Simulation summary

We ran PBE+D3(BJ) on BiSb3S2Te4 (space group R3m) (biaxially strained by +2.4% in the (001) plane, cell otherwise fixed) and found that its total energy per atom referenced to zero strain is 10.91 meV/atom and its direction-averaged in-plane stress σ_ip (positive for tension) is 2.361 GPa.